Simulation summary

| crystal | space group | case | functional | remark | result |
|---|---|---|---|---|---|
| α-quartz SiO$_{2}$ | P3$_{2}$21, #154 | N$_{O}$-H$_{i}$ complex, charge -1, spin 1/2, about C1 symmetry, nucleus: O with 2 Si at 1.60 to 1.62 Å, 3.63 Å from the atom with the most spin | HSE06 | this charge is never the stable one | p-projected spin magnetization within the atom's PAW sphere 0.001 electrons |
| gas-phase dipolar dissociation e⁻ + InCl$_{3}$(NH$_{3}$) → InCl$_{3}$⁻ + NH$_{3}$⁺ + e⁻ | - | - | PBE0-D3(BJ)//ωB97X-D3(BJ) | not checked against measurements | thermochemical threshold at 0 K 8.79 eV |
| Y-doped wurtzite AlN with Y on 8.33% of cation sites | - | (0001) film at -2% biaxial strain, one quasi-random Al44Y4N48 cell | r2SCAN+rVV10 | not checked against measurements | longitudinal sound velocity v$_{33}$^D 10.46 km/s |
| H + Os system (two neutral atoms in free space) | - | lowest electronic state found, relative to the separate atoms | scalar-relativistic ωB97M-V | not checked against measurements | two-body interaction energy at 0.3 Å separation 508.7 eV; two-body interaction energy at 0.35 Å separation 350.1 eV; two-body interaction energy at 0.4 Å separation 248.4 eV |
| gaseous MoCl2(OEt) | - | name: dichloro(ethoxo)molybdenum | binary-encounter-Bethe (BEB) theory on Hartree-Fock orbitals with an ωB97M-V threshold | not checked against measurements; Hartree-Fock's electronic state may differ from DFT's | peak total electron-impact ionisation cross-section 16.7 Å²; E(σ$_{max}$) for electron-impact ionization 78 eV |
| monoclinic HfO$_{2}$ | P2$_{1}$/c, #14 | Mg$_{Hf}$-H$_{i}$ complex, charge -1, atom: Mg with 7 O at 2.07 to 2.50 Å and 1 H at 2.09 Å, part of the defect | r2SCAN ΔSCF | such values missed their lab check, which had only other elements; the frozen core may make Mg's shifts 10 to 20% too large | Mg 2p core-level binding energy shift relative to substitutional Mg on the Hf site in charge state -2 0.40 eV; Mg 2p initial-state CLS vs. Mg_Hf (q = -2) 0.43 eV; final-state relaxation contribution to the Mg 2p BE shift (reference: Mg on the Hf sublattice at charge -2) -0.03 eV |
| gas-phase dissociation PO(OMe)⁻ → P(OMe) + O⁻ | - | - | ωB97M-V//ωB97X-D3(BJ) | not checked against measurements | fragmentation energy at 0 K 5.97 eV |
| bare Mo(110) | - | Mo(CO)6 adsorbed on a full inhibitor layer of pivalic acid (bound by tBuCOOH → C5H9O* + O* + ½ H2; 2.6 per nm²), 1.54 nm² cell | transition-state theory on r2SCAN+rVV10 | not checked against measurements; with estimated vibrations | 150 °C rate constant for desorption as the intact molecule, as log10(k/s⁻¹) 12.3 |